F diffusion along the Σ5 (001) twist grain boundary in bcc W by RPBE (remark: the same calculation in r2SCAN missed its lab check) -> segregation energy from the energetically most favorable site in bulk tungsten (negative if exothermic) -2.77 eV